DFT results

1. La<sub>2</sub>ScAlO<sub>6</sub> (R3, rhombohedral), neutral native Al interstitial, 30-site supercell: mTASK M<sub>tot</sub> per cell 1 Bohr magnetons, largest on-site spin moment 0.260 Bohr magnetons
2. Hf<sub>3</sub>Ti<sub>4</sub>N<sub>7</sub> (I4mm, tetragonal), Zr dopant on a Ti site (site 4 of 4), x_Zr = 12.5%: GGA-PBEsol electronic density of states near the Fermi level (within about 0.4 eV) 0.380 states/eV per atom